First-principles data

formula  symmetry  functional  remark  magnetic moment per atom [μ_B/atom]
potassium lead indium oxide (K₂PbIn₂O₆)  C2/m  r2SCAN  -  0.00
PrPt2  Fd-3m  r2SCAN  4f moments left out  0.00
intermetallic Y₂Zn₂Ga₃  Cmcm  r2SCAN  -  0.00
Al₂Mn₃Si₃O₁₂  Ia3̄d  r2SCAN+U  the magnetic order is undecided  0.00